compound, symmetry, system, measured, theory, result
(010) Fe2NiSi3 surface, Cmmm, -, -, r2SCAN, surface energy σ 1.27 J m⁻²
LiTl11Pa4F32, P1, -, -, PBE0, magnetization M 0.00 μB/atom
CuAlS2, P-4m2, -, "CuAlS2 (chalcopyrite, I-42d): band gap 3.5 eV (direct)", HSE06, calculated band-gap energy 2.82 eV
Cu3Hg2Be2Ga3Te10, C2, -, -, r2SCAN+rVV10, magnetization M 0.00 μB/atom
Tl3SbSe4, I-43m, -, -, r2SCAN+rVV10, calculated band-gap energy 0.65 eV
NiPdF8, C2, -, -, r2SCAN+rVV10, modulus of elasticity in shear 28 GPa; E 72 GPa
(130) MnNi2Pt3 surface, Cmmm, -, -, r2SCAN, work function 4.56 eV
Zn2SiSe4, I-4, -, -, r2SCAN+rVV10, magnetization M 0.00 μB/atom
Na2CoTeO6, R3, -, -, r2SCAN+U, calculated direct band gap 1.96 eV
RbBaTa2Nb3O9, P4mm, -, -, r2SCAN, B0 207 GPa
rhombohedral graphite (C), -, -, "C (diamond, Fd-3m): bulk modulus 460 GPa", r2SCAN+D4, B0 160 GPa
Rb2GeS3, C2/m, -, -, "derived from HSE06, and from the study of self-trapping (r2SCAN+rVV10, with the carrier's self-interaction removed)", calculated bandgap minus the depth of the self-trapped hole (STH) level 2.30 eV
(2-1-14) NaLiHfZr3N6 surface, P3112, -, -, r2SCAN, VBM depth below vacuum 4.09 eV
Zn7In2Te9, P3m1, -, -, r2SCAN, magnetization M 0.00 μB/atom
BaSrCoUO6, P21, -, -, r2SCAN+U, largest site-resolved magnetic moment 2.60 Bohr magnetons; μ0M 0.00 T; FM stabilisation energy against the most favourable competing order -1 meV per magnetic atom
TiSi2, I41/amd, (110) surface, TiSi2 (Fddd): work function 4.1 eV, r2SCAN, work function 4.24 eV
MgB12H12, R3, -, -, r2SCAN, ρ_calc 1.24 g/cm³; E_compound − E_competing phases 7 meV atom⁻¹; E_coh per atom 4.42 eV/atom
BeAlF5, Pnma, (100) surface, -, r2SCAN, surface energy σ 0.83 J m⁻²
W18ReS35, P3m1, -, -, HSE06, calculated band-gap energy 1.45 eV
Ba32Y15AgO48F16, Cm, -, -, r2SCAN, mean atomic volume 18.5 A^3/atom
HP1-SiS2, P21/c, -, -, r2SCAN, smallest principal value of the conduction-band effective mass tensor 0.50 m_0; electron effective mass in the heaviest direction 1.32 m_0; interband spacing to the next-higher band at the electron band edge 0.87 eV; closest approach in energy of the next band to the lowest conduction band in the vicinity of the CBM 0.69 eV; energy separation between the CBM and the opposite-spin conduction band edge 0.00 eV; effective hole mass mh* along the direction of smallest mass 1.62 m_0
TiTa4N5, R-3m, -, -, r2SCAN, formation energy -1.42 eV/atom
Na2MgTi(PO4)2(SO4), Cc, -, -, r2SCAN+rVV10, ρ_calc 2.89 g/cm³; E_compound − E_competing phases 48 meV atom⁻¹; E_coh per atom 5.32 eV/atom
TmV17B36, Pmmm, -, -, r2SCAN, mean atomic volume 8.0 A^3/atom